First-principles data

[vdW-DF-C09] LiLuC2O6 (No. 148), Zn dopant on a Li site (ZnLi), 1 in 4 (remark: doubtful: it includes the strain energy of another functional's geometry): energy of substitution = 4.42 eV
[r²SCAN] Pt9ZnSn2 (No. 123), Sb dopant on a Sn site (SbSn), 1 in 8: energy of substitution = 0.60 eV
[LDA] Al5P2Sb3 (No. 160), neutral Sb vacancy (VSb) (site 1 of 3), 70-atom cell (remark: doubtful: the moment doesn't fit the electron count, so bands are partly filled on this k-mesh): net spin magnetization integrated over the cell = 0.716 Bohr magnetons, largest on-site spin moment = 0.032 Bohr magnetons
[optB88-vdW] Sn3Si6C(010) surface (No. 44), 5.9 Å film: near-Fermi-level density of states (DOS, window half-width ≈ 0.2 eV) = 0.322 states/eV per atom
[HSE] Cd4SSe2Te(100) surface (No. 121), 12.2 Å film (remark: doubtful: the cell's symmetry or starting geometry may have kept it from a lower structure): electron affinity χ = 3.96 eV
[PBEsol+DMFT] FeCo2PdNi4 (No. 47): maximum dynamically screened moment of a d shell in the paramagnetic state = 2.317 Bohr magnetons, largest instantaneous d-shell moment m_inst = 2.634 Bohr magnetons
[GGA-PBEsol] Hf2CuZn6(0001) surface (No. 164), 11.1 Å film: work function φ = 4.59 eV
[TPSS] Bi4O7 (P-1): electron effective mass = 1.23 m0
[r2SCAN+rVV10] L10 AuCu (P4/mmm), Cr substituting for Cu, 1 in 16: energy of substitution = 0.22 eV
[BEEF-vdW] TiTa2C2 (No. 15), O dopant on a C site (OC), 1 in 12: near-Fermi-level density of states (DOS, window half-width ≈ 0.4 eV) = 0.496 states/eV per atom
[PET-OMat-S (machine-learned potential)] ZrInSeS(11-20) surface (No. 160), 3.6 Å film: surface energy σ = 0.40 J m-2
[N12] Cs2LiAgBrCl3 (No. 25) (remark: doubtful: it includes the strain energy of another functional's geometry): energy of mixing ΔE_mix (reference states: Cs2LiAgBr4 and Cs2LiAgCl4, both in space group P4mm) = 3.637 meV/atom
[GGA-PBEsol] Cs4KAu5 (No. 123): volume per atom = 34.8 Å³/atom
[WC] TiAgIn (No. 12): net spin moment = 0.19 μB/atom
[GGA-PBEsol] SrAu2Sn2 (No. 11): lowest ω_opt(Γ) (< 0 if imaginary) = 31.63 cm-1
[GGA-PBEsol] YRu2Ge2(100) surface (No. 139), 6.3 Å film: work function φ = 4.40 eV
[HSE] Hg2ZnSTe2 (No. 119), Sb dopant on a S site (SbS), 1 in 5 (remark: doubtful: the moment doesn't fit the electron count, so bands are partly filled on this k-mesh): calculated largest gap near E_F = 0.213 eV, calculated energy of the lowest unoccupied state relative to the highest occupied state = 0.000 eV, net spin magnetization integrated over the cell = 0.750 Bohr magnetons, largest on-site spin moment = 0.148 Bohr magnetons
[GGA-PBEsol] KCuTe, (11-20) surface slab, about 11 Å thick (on the ordered crystal's own axes): length of lattice vector a = 5.049 Å, unit cell dimension b = 7.597 Å, average nearest-neighbor distance = 2.748 Å, separation of the outermost nuclei along the surface normal = 9.129 Å
[HSE] CoPdNi2 (P3m1), (11-20) surface, 6.4 Å film (remark: doubtful: it includes the strain energy of another functional's geometry): surface energy σ = 1.42 J m-2
[r2SCAN+SOC] PdAuSb2 (P-3m1), (10-10) surface, 3.7 Å film: surface energy σ = 0.40 J m-2
[HSE] Ba2SrIn (No. 82) (remark: doubtful: it includes the strain energy of another functional's geometry): ΔH_f = -0.22 eV/atom
[BLYP] K2Ag2ZrTe4 (No. 21): ΔH_f = -0.86 eV/atom
[vdW-DF3-opt1] Y4PtAl3 (No. 25), Ir dopant on a Pt site (IrPt), 1 in 4: near-Fermi-level density of states (DOS, window half-width ≈ 0.4 eV) = 0.862 states/eV per atom
[WC] NiAs-type SnCu (P63/mmc): near-Fermi-level density of states (DOS, window half-width ≈ 0.4 eV) = 0.331 states/eV per atom